Simulation summary

MACE-MPA-0+D3(BJ) (machine-learned potential) predicts that Hf2SeTe3 (P-3m1) has a K_0 of 28 GPa.

DFT (LDA) predicts that phosphorus at the sulfur position (P_S) (next to 3 W) in W3VS6Se2 (Imm2) (1 of 12 replaced) has a density of states N(E) averaged over approximately E_F ± 0.4 eV of 0.438 states/eV per atom.